Simulation summary

* gaseous SnF4(NHMe2), name: (dimethylamine)tetrafluorotin: ωB97M-V//ωB97X-D3(BJ) Sn 5s component of the MO hosting the attached electron after geometry relaxation of the anion 36 %, F 2p component of the MO hosting the attached electron after geometry relaxation of the anion 31 %, Sn 5p component of the MO hosting the attached electron after geometry relaxation of the anion 27 %, contribution from outside the free atoms' occupied shells to the extra electron's orbital in the optimised anion 4 %, excess-electron orbital RMS radius (optimised anion) 1.8 Å
* gaseous SnCl2(OH)2, name: dichlorodihydroxotin: ωB97M-V//ωB97X-D3(BJ) Sn 5s component of the MO hosting the attached electron after geometry relaxation of the anion 32 %, Cl 3p component of the MO hosting the attached electron after geometry relaxation of the anion 32 %, Sn 5p component of the MO hosting the attached electron after geometry relaxation of the anion 18 %, O 2p component of the MO hosting the attached electron after geometry relaxation of the anion 12 %, contribution from outside the free atoms' occupied shells to the extra electron's orbital in the optimised anion 4 %, excess-electron orbital RMS radius (optimised anion) 2.2 Å
* gaseous SnF2(OH), name: difluoro(hydroxo)tin: ωB97M-V//ωB97X-D3(BJ) Sn 5s component of the MO hosting the attached electron after geometry relaxation of the anion 39 %, Sn 5p component of the MO hosting the attached electron after geometry relaxation of the anion 25 %, F 2p component of the MO hosting the attached electron after geometry relaxation of the anion 17 %, O 2p component of the MO hosting the attached electron after geometry relaxation of the anion 13 %, excess-electron orbital RMS radius (optimised anion) 1.8 Å
* gaseous SnF4(PMe3), name: tetrafluoro(trimethylphosphine)tin: ωB97M-V//ωB97X-D3(BJ) Sn 5s component of the MO hosting the attached electron after geometry relaxation of the anion 37 %, F 2p component of the MO hosting the attached electron after geometry relaxation of the anion 23 %, Sn 5p component of the MO hosting the attached electron after geometry relaxation of the anion 20 %, P 3p component of the MO hosting the attached electron after geometry relaxation of the anion 6 %, contribution from outside the free atoms' occupied shells to the extra electron's orbital in the optimised anion 5 %, excess-electron orbital RMS radius (optimised anion) 2.1 Å